First-principles data

* rutile TiO2 with 2 Ti replaced by Y and 1 oxygen vacancy in a supercell of 8 formula units, most energetically favorable configuration examined, (101) film epitaxially constrained to the MoO2 lattice, symmetry P1: DD-PBE0 on r²SCAN+rVV10 geometries (remark: not checked against measurements) calculated band gap 4.29 eV
* gas-phase dissociative ionization e⁻ + Ti(SiH3)(OMe)3 → Ti(OMe)3⁺ + SiH3 + 2 e⁻: ωB97M-V//ωB97X-D3(BJ) (remark: not checked against measurements) thermochemical threshold energy at 0 K 8.74 eV
* splitting of C2H2* into CHC* and H* on the Al3Ti(110) facet: non-spin-polarized r²SCAN+rVV10//rev-vdW-DF2 (remark: the same calculation in rev-vdW-DF2 missed its lab check; these minima needn't be the lowest) forward barrier from the local minimum just before the transition state 0.471 eV, reverse barrier from the local minimum just after the transition state 0.095 eV
* hexagonal wurtzite GaN(0001) slab between the Ta-terminated (111) surfaces of two TaC electrodes shorted together, 8 cation planes thick, rock-salt TaC strained to fit the film, single domain, planes counted from the interface that the polarization points away from: r²SCAN+rVV10 (remark: not checked against measurements; an interface reacted) density of states at the Fermi level in cation plane 1 0.061 per eV per cation, density of states at the Fermi level in cation plane 2 0.0056 per eV per cation, density of states at the Fermi level in cation plane 3 0.00094 per eV per cation, density of states at the Fermi level in cation plane 4 0.00037 per eV per cation, density of states at the Fermi level in cation plane 5 0.0014 per eV per cation, density of states at the Fermi level in cation plane 6 0.0048 per eV per cation
* free-standing Hf0.5Zr0.5O2 slab (parent phase: monoclinic P21/c, orientation: (-101), cation layers: 8), alternate-plane Hf/Zr ordering, N-for-O substitution at 1 × (2 for 3) per 35 Å² of each face: r²SCAN+rVV10 (remark: not checked against measurements; the k-mesh can miss a band edge) electron affinity (from the bulk band edge, mean of both faces) 2.71 eV
* gas-phase oxidative-addition pathway from Mo(CO)5 + Si2H6 to Mo(SiH3)2(CO)5: ωB97M-V//ωB97X-D3(BJ) (ωB97X-V for some structures) (remark: this method missed its lab check on activation energies) activation enthalpy at 298 K (from separated reactants, singlet path) -15.6 kJ/mol
* *CH3NH2 → *CH2NH2 + *H on Al3Ta(110) (Al-terminated): harmonic transition-state theory on optB88-vdW//rev-vdW-DF2 (remark: the same calculation in rev-vdW-DF2 missed its lab check on barriers) log10 of the forward rate constant in s⁻¹ (200 °C) -3.7, log10 of the forward rate constant in s⁻¹ (300 °C) -0.9, log10 of the forward rate constant in s⁻¹ (400 °C) 1.1, log10 of the reaction probability per collision from the gas (300 °C) -8.4
* gaseous SiCl3(OH), name: trichloro(hydroxy)silane: ωB97X-D3(BJ) shortest Si-Cl distance (center to ligand) 2.014 Å, longest Si-Cl distance (center to ligand) 2.028 Å, Si-O distance 1.619 Å, smallest Cl-Si-Cl angle 108 degrees, largest Cl-Si-Cl angle 110 degrees, smallest Cl-Si-O angle 107 degrees
* low-k organosilicate glass (SiCOH) with a 1:3 CH3:Si ratio (Si30C10O55H30 supercell), reaction Si-O + H2O → Si-OH + H-O of one molecule with one Si-O bond, at one 1.63 Å bond in a bridge with Si–O–Si angle 151°, chosen for an energetically low product, nearest neighbours 3 O and 1 C for the attacked Si and 2 Si for the leaving O: transition-state theory on r²SCAN+rVV10 (remark: not checked against measurements; the glass is a bond-switching model; may be several orders of magnitude too high; no tunnelling or back reaction) log10 of the rate constant in s⁻¹ (once the molecule is beside the bond, 25 °C) -2.1, log10 of the rate per bond in s⁻¹ (in equilibrium with the gas at 1 bar, 25 °C) -11.3
* t-phase ZrO2 (P42/nmc) with 12.5% Ga (cation-site basis) and 3.12% compensating O vacancies (O-site basis), zero external stress, random alloy modelled by one Zr28Ga4O62 SQS: LDA (remark: not checked against measurements; the tetragonal cell is distorted, and is tetragonal only on average) shortest edge of the pseudocubic cell 5.013 Å, middle edge of the pseudocubic cell 5.053 Å, longest edge of the pseudocubic cell 5.090 Å
* W (Im-3m), glide on (110) with slip vector 1/2[1-11], εzz = −3% (z ∥ plane normal), enthalpy at the corresponding fixed σzz: LDA on r²SCAN geometries (remark: not checked against measurements) unstable stacking fault energy (relaxed only along the normal) 2110 mJ/m²
* the gas-phase dissociative electron attachment e⁻ + SiH2(NHtBu)2 → SiH(NHtBu)2⁻ + H: PBE0-D3(BJ)//ωB97X-D3(BJ) (remark: not checked against measurements) thermochemical threshold energy at 0 K 2.86 eV
* amorphous phase of In-Ga-Zn-O with 1:1:2 cation stoichiometry, O atom (bonded to 3 In at 2.07 to 2.13 Å), non-defective cell, melt-quench realization 2: r2SCAN (remark: such values missed their lab check; a learned potential made the glass) quadrupole coupling C_Q of ¹⁷O 2.70 MHz, field-gradient asymmetry η 0.33
* clean (100)-oriented TiN surface, reaction [C4H10O3P]* + Mo(cht)(CO)3 → [C4H10O3P]Mo(cht)(CO)2* + CO (Mo(cht)(CO)3 = tricarbonyl(cycloheptatriene)molybdenum) at a full inhibitor layer of butylphosphonic acid (bound by BuPO3H2 → PC4H10O3* + ½ H2; 5.6 per nm²), less one molecule per cell,, 10 Pa gas pressure, 1.78 nm² cell: transition-state theory on optB88-vdW//r²SCAN+rVV10 (remark: not checked against measurements; a higher saddle may lie on the way; a spectator ligand has slipped on or left its metal; its electronic state is in doubt; with estimated vibrations) Arrhenius activation energy of the reaction from the adsorbed state (250 °C) 3.42 eV, log10 of the rate constant of the reaction from the adsorbed state in s⁻¹ (250 °C) -22.1
* monoclinic Ga2O3, substitutional nitrogen on the oxygen site, 3-coordinate O site, mean O–Ga bond length 1.91 Å, spin-only moments 0 μB (charge +3) and 1 μB (charge +2), charge +3 in a higher-lying local minimum: r²SCAN + one-dimensional multiphonon theory with HSE06 coupling (remark: one charge is never the lowest (negative U); a lower electronic state was found; one charge would lose its carrier to a band; from an extrapolated curve; other routes probably dominate; such values missed their lab check badly, and real capture can be far faster) direct multiphonon capture cross-section at 300 K (electron capture at charge +3) 4.1e-22 cm²
* C (Fd-3m), Ge migration by the vacancy mechanism, path: the lowest for long-range travel, on C's site, paired with a vacancy of C, charge -2: HSE06 (remark: the same calculation in r2SCAN missed its lab check) lowest principal value of the saddle's elastic dipole less the ground state's orientation average (positive if it expands the crystal) -24.8 eV, middle principal value of the saddle's elastic dipole less the ground state's orientation average (positive if it expands the crystal) 24.4 eV, highest principal value of the saddle's elastic dipole less the ground state's orientation average (positive if it expands the crystal) 46.1 eV